{"compound": "amorphous Al2O3/amorphous InGaZnO4 heterostructure", "system": "O vacancy with added S (charge 0; 1.6 Å into the amorphous InGaZnO4 from the interface; nearest its centre are S at 0.0 Å, Ga at 2.3 Å and In at 2.5 Å) in a stack", "method": "PBEsol on HSE06 geometries", "remark": "atoms' shifts narrowly missed their lab check; one small model of the interface", "change in O 1s binding energy on introducing the defect (initial-state model, 2-atom average for the higher-valued of 2 kinds of site 3.0 Å from the defect centre) [eV]": -0.06, "defect-induced initial-state Ga 2p CLS of a single atom at 3.0 Å from the centre of the defect [eV]": 0.14, "defect-induced initial-state O 1s CLS of a single atom at 3.1 Å from the centre of the defect [eV]": 0.24, "change in O 1s binding energy on introducing the defect (initial-state model, single atom, lower in value of 2 kinds of site 3.2 Å from the defect centre) [eV]": 0.18, "defect-induced O 1s XPS binding energy shift in the initial-state approximation for the one atom of the higher-valued of 2 types located 3.2 Å from the center of the defect [eV]": 0.53, "defect-induced initial-state O 1s CLS of a single atom at 3.3 Å from the centre of the defect [eV]": 0.06}